{"compound": "nickel pyrovanadate", "space_group": "C2/m, No. 12", "system": "chlorine dopant on an oxygen site (2-fold site), 1 of 21 replaced", "method": "r2SCAN", "a-axis lattice constant [Å]": 6.491, "unit-cell edge length b [Å]": 8.470, "c-axis lattice parameter [Å]": 4.949, "relative change in volume per atom [%]": 2.987}